{"formula": "HfZrN2", "sg": "P-3m1", "case": "neutral Hf vacancy (site 1 of 2), 36-atom cell, from the pure elements", "xc": "DFT-PBEsol", "remark": "doubtful", "defect formation energy [eV]": 2.95}
{"formula": "HfO2(010) surface", "sg": "P2_12_12", "case": "t_film = 7.7 Å", "xc": "optB88-vdW", "EA [eV]": 1.63, "experiment": "HfO2 (phase not stated): electron affinity = 2.5 eV"}
{"formula": "Zn2Hg2Se2TeS(11-20) surface", "sg": "R3m", "case": "t_film = 4.3 Å", "xc": "DFT (LDA)", "ionization potential (IP) [eV]": 5.76}
{"formula": "FeTiCl6", "sg": "R3", "case": "sheet, thickness 1 layer", "xc": "rev-vdW-DF2", "mean nearest-neighbour (NN) spacing [Å]": 2.374, "thickness excluding van der Waals radii [Å]": 2.760, "length of lattice vector a [Å]": 6.022}
{"formula": "TaVC2(110) surface", "sg": "P4/mmm", "case": "t_film = 6.5 Å", "xc": "DFT-PBE", "workfunction [eV]": 3.76}
{"formula": "AlGa", "sg": "R-3m", "xc": "optB86b-vdW", "N(E) within ~0.2 eV of EF [states/eV per atom]": 0.411, "Fermi velocity averaged over the Fermi surface [10⁵ m/s]": 13.97}
{"formula": "Al2PAs(11-20) surface", "sg": "R3m", "case": "t_film = 6.0 Å", "xc": "SCAN", "ionization potential (IP) [eV]": 5.67}
{"formula": "B1 MgO", "case": "neutral vacant oxygen site, 32-atom simulation cell, O-rich chemical potentials", "xc": "PBE+D3(BJ)", "remark": "doubtful: it includes the strain energy of another functional's geometry", "defect formation energy [eV]": 6.91}